{"compound": "gaseous TiCl2(NH2)2", "system": "name: diamidodichlorotitanium", "method": "binary-encounter-Bethe (BEB) theory on Hartree-Fock orbitals with an ωB97M-V threshold", "remark": "not checked against measurements; Hartree-Fock's electronic state may differ from DFT's", "total electron-impact ionization cross section at 10 eV [Å²]": 0.00494, "total electron-impact ionization cross section at 12 eV [Å²]": 0.276, "total electron-impact ionization cross section at 15 eV [Å²]": 1.77, "total electron-impact ionization cross section at 20 eV [Å²]": 5.07, "total electron-impact ionization cross section at 30 eV [Å²]": 9.59, "total electron-impact ionization cross section at 50 eV [Å²]": 13.4}